First-principles data

formula & symmetry & system & method & remark & E$_{ads}$(dissociated N$_{2}$, adjacent fragments, r2SCAN) [eV] \\
\hline
Li$_{24}$NiP$_{4}$Zn$_{7}$ & P3m1 & (0001) slab & r2SCAN & on the first side of (0001), next to Li, Ni and Zn & -1.46 \\